First-principles data

BEEF-vdW predicts that tetragonal InIrY2 (P4/mmm) has a volume of 23.9 Å³ per atom.

HSE06 predicts that tetragonal ZnMg5O6 (P4/mmm) (at a pressure of 6 GPa) has a theoretical band gap of 4.92 eV.

LDA gives orthorhombic CuScSi (Cmcm) a theoretical band gap of 0.00 eV.

HSE06 predicts that tetragonal Mg4Sb2O (I4/mmm) has a formation energy of -1.06 eV per atom.

HSE06 gives cubic InZr3N (Pm-3m) a volume of 18.1 Å³ per atom.

LDA gives Zn2GaPN4 (I-4) a mean electron effective mass of 0.33 electron masses.

GFN1-xTB (tight binding) gives AgCu2I4 (P-42m) (+2.4% biaxial strain in the (001) plane) (remark: doubtful: the average over energy may be far from the value at the Fermi level itself, and can even change the other way) a density of states within about 0.2 eV of the Fermi level of 1.263 states/eV per atom.

HSE06 gives tetragonal Al5Cu2Ru3 (P4/mmm) a formation energy of -0.66 eV per atom.

MACE-MPA-0 (machine-learned potential) predicts that tetragonal Li2KRbSe2 (P4mm) has a volume of 26.0 Å³ per atom.

MS2 predicts that cubic InCo2Ti (Fm-3m) has a net magnetic moment of 0.26 μB per atom.

r²SCAN predicts that ilmenite-type ZnGeO3 (R-3) (+1.2% biaxial strain in the (0001) plane) has a volume of 10.0 Å³ per atom.

PET-MAD-S 1.6 (machine-learned potential) predicts that orthorhombic Pd2Ti (Immm) (remark: doubtful: it relaxed to a cell whose proportions differ from the given one's by over 8%) has a formation energy of -0.66 eV per atom.